{"formula": "hexagonal Al1 Be3 Cu1 O5(11-21) surface", "sg": "P63mc", "xc": "r2SCAN+U", "remark": "may be polar", "E_surf [J/m2]": 1.73}
{"formula": "hexagonal Fe3 Si1 Ti2", "sg": "P63/mmc", "xc": "DFT (r2SCAN)", "average volume per atom [Å³/atom]": 12.9}